{"formula": "C1 Ti1 V1", "sg": "R3m, no. 160", "case": "in the ZrTiC lattice", "xc": "r²SCAN", "room-temperature resistivity [μΩ·cm]": 60.1}